[DFT-r2SCAN] Co8Ir (I4/mmm): elastic shear modulus = 104 GPa, Young's modulus E = 269 GPa
[DFT-PBEsol] LiGe (Cmcm): elastic shear modulus = 18 GPa, Young's modulus E = 47 GPa
[DFT-r2SCAN] Heusler ScCu2Al: elastic shear modulus = 57 GPa, Young's modulus E = 148 GPa
[DFT-r2SCAN] ZnB2Se4 (I-4): elastic shear modulus = 45 GPa, Young's modulus E = 112 GPa
[r2SCAN+rVV10] Cs2Ag2Cu2TaVTe8 (P2): elastic shear modulus = 10 GPa, Young's modulus E = 25 GPa
[DFT-r2SCAN] C3 Ta1 Ti1 V1 (P3m1, #156): elastic shear modulus = 219 GPa, Young's modulus E = 529 GPa
[r2SCAN+rVV10] SrZn2Sb2 (P-3m1): elastic shear modulus = 17 GPa, Young's modulus E = 45 GPa
[DFT-r2SCAN] half-Heusler LiMgP: elastic shear modulus = 47 GPa, Young's modulus E = 110 GPa
[DFT-PBEsol] C4 Ni1 Ta4 (I4/m, #87): elastic shear modulus = 122 GPa, Young's modulus E = 313 GPa
[r2SCAN+rVV10] CsCdSb (P4/nmm): elastic shear modulus = 10 GPa, Young's modulus E = 26 GPa
[r2SCAN+U] YbCuO2 (R-3m): elastic shear modulus = 36 GPa, Young's modulus E = 99 GPa
[r2SCAN+U] F4 Mg1 Mn1 (Cmmm, #65): elastic shear modulus = 39 GPa, Young's modulus E = 103 GPa
[r2SCAN+rVV10] As1 K1 Zn1 (P6_3/mmc, #194): elastic shear modulus = 28 GPa, Young's modulus E = 67 GPa
[DFT-r2SCAN] O7 Y8 (Fm-3m, #225): elastic shear modulus = 65 GPa, Young's modulus E = 169 GPa
[DFT-r2SCAN] Na3Ag2AuS3 (Cmcm): elastic shear modulus = 7 GPa, Young's modulus E = 18 GPa
[DFT-r2SCAN] yttrium oxytelluride (Y2O2Te) (P-3m1, #164): elastic shear modulus = 62 GPa, Young's modulus E = 154 GPa